{"compound": "HgMn6O13", "space_group": "P-1", "method": "r2SCAN+U", "remark": "the magnetic order is undecided", "magnetization M [μB per atom]": 0.30}